Simulation summary

At the HSE level, brannerite-type CdV2O6 in C2/m shows a theoretical min. direct gap of 3.75 eV.
At the HSE level, Pb3O2(CO3) in Pnma shows a theoretical min. direct gap of 3.57 eV.
According to HSE, half-Heusler RhScTe has a theoretical min. direct gap of 0.99 eV.
According to HSE, orthorhombic PdGeO3 in Pmma has a theoretical min. direct gap of 3.07 eV.
According to r2SCAN+rVV10, hexagonal hydrogen chloride (HCl) in P63/m has a theoretical min. direct gap of 6.25 eV.
According to HSE, cubic ScAgS2 in Fd-3m has a theoretical min. direct gap of 2.74 eV and a ρ_calc of 4.63 g/cm3.
At the r2SCAN+rVV10 level, tetragonal InLi2NaP2 in I-42d shows a theoretical min. direct gap of 1.68 eV.
According to HSE, orthorhombic HfLiCsTe3 in Cmcm has a theoretical min. direct gap of 1.00 eV.
At the HSE level, orthorhombic lithium trisilicate (Li2Si3O7) in Aem2 shows a theoretical min. direct gap of 7.30 eV.
At the HSE level, orthorhombic SCl2Br2 in Pmmn shows a theoretical min. direct gap of 2.04 eV.
According to HSE, tetragonal ZnPtK2O in I4mm has a theoretical min. direct gap of 1.95 eV.
At the HSE level, rhombohedral PbSnB2O6 in R-3 shows a theoretical min. direct gap of 5.53 eV.